rev-vdW-DF2 gives N2H4* → 2 NH2* on PF3-precovered Mo(110) (3.6 PF3/nm²) (in-plane cell area 1.12 nm²) (remark: this method missed its lab check on clean surfaces' barriers; any barrier to entering the layer is left out) an energy of the activated complex relative to the reactant in the gas phase of -1.97 eV.